Calculated properties

* CrMnAl2, (110)-oriented film, approx. thickness 10 Å, Cd instead of the outermost Al: DFT (r2SCAN) work function φ 4.47 eV